Simulation summary

Hf₂TiN (space group Immm) by PBEsol+SOC => theoretical band gap 0.00 eV
Sc₂SbBi (space group P6₃/mmc), at 2 GPa by r2SCAN meta-GGA => theoretical band gap 0.00 eV
ordered BeS₀.₅Se₀.₅ (space group P4̄m2) by PBEsol+D3(BJ) => theoretical band gap 2.24 eV
ordered Si₀.₅Ge₀.₂₅Sn₀.₂₅ (space group Fmm2), at 3 GPa by ωB97X => theoretical band gap 4.36 eV